Computed values

orthorhombic ordered Sn$_{0.5}$Ge$_{0.25}$Si$_{0.25}$ (#25), +0.5% (001) biaxial strain
functional: LDA
longest Sn–X distance (X = first-shell neighbor): 2.739 angstrom
strain perpendicular to the (001) plane: -0.465 %

α-tin(II) selenide
functional: rVV10
longest Sn–X distance (X = first-shell neighbor): 2.853 angstrom

Na4SnO3 (Cc), -2.4% biaxial strain in the (100) plane
functional: r²SCAN
longest Sn–X distance (X = first-shell neighbor): 2.035 angstrom
strain perpendicular to the (100) plane: 1.499 %

monoclinic ordered Sn$_{0.2}$Si$_{0.8}$ (#8), +1.2% (001) biaxial strain
functional: PBEsol
longest Sn–X distance (X = first-shell neighbor): 2.595 angstrom
strain perpendicular to the (001) plane: -0.530 %

monoclinic ordered Sn$_{0.5}$Si$_{0.5}$O$_2$ (#5), under uniaxial strain of +0.5% in the [010] direction
functional: PBE
longest Sn–X distance (X = first-shell neighbor): 1.979 angstrom
mean lateral strain ε$_{lat}$: -0.081 %

monoclinic SnZrGe$_2$Si$_2$N$_8$ (#6), -1.5% (010) biaxial strain
functional: PBE
longest Sn–X distance (X = first-shell neighbor): 2.045 angstrom
strain perpendicular to the (010) plane: 0.630 %

monoclinic Si$_7$Ge$_4$Sn$_3$ (#8), +1.2% (010) biaxial strain
functional: PBE
longest Sn–X distance (X = first-shell neighbor): 2.834 angstrom
strain perpendicular to the (010) plane: -0.523 %

monoclinic AuInSn$_3$ (#9), under uniaxial strain of -1% in the [001] direction
functional: r²SCAN
longest Sn–X distance (X = first-shell neighbor): 3.066 angstrom
mean lateral strain ε$_{lat}$: 0.406 %

orthorhombic Ag$_5$NiSn$_2$ (#25), under uniaxial strain of +0.8% in the [001] direction
functional: LDA
longest Sn–X distance (X = first-shell neighbor): 3.037 angstrom
mean lateral strain ε$_{lat}$: -0.276 %

monoclinic CuIn$_2$Sn$_2$ (#15), -0.5% (100) biaxial strain
functional: PBEsol
longest Sn–X distance (X = first-shell neighbor): 2.737 angstrom
strain perpendicular to the (100) plane: 0.340 %

η-AuSn$_4$ (#68), +1% (001) biaxial strain
functional: r²SCAN
longest Sn–X distance (X = first-shell neighbor): 3.085 angstrom
strain perpendicular to the (001) plane: -0.925 %

SnZnS2 (Pm), +1% uniaxial strain along [100]
functional: rVV10
longest Sn–X distance (X = first-shell neighbor): 2.697 angstrom
mean lateral strain ε$_{lat}$: -0.165 %

orthorhombic BCTSe (#40), -1% (001) biaxial strain
functional: PBE
longest Sn–X distance (X = first-shell neighbor): 2.606 angstrom
strain perpendicular to the (001) plane: 0.640 %

orthorhombic copper cobalt tin selenide (#42), at 1.5 GPa
functional: PBEsol
longest Sn–X distance (X = first-shell neighbor): 2.620 angstrom
relative change in volume ΔV/V$_0$: -2.068 %

orthorhombic Au$_3$CuNi$_2$Sn$_2$ (#38)
functional: PBEsol
longest Sn–X distance (X = first-shell neighbor): 2.912 angstrom

orthorhombic Ag$_3$Cu$_3$Sn$_2$ (#25)
functional: PBEsol
longest Sn–X distance (X = first-shell neighbor): 3.006 angstrom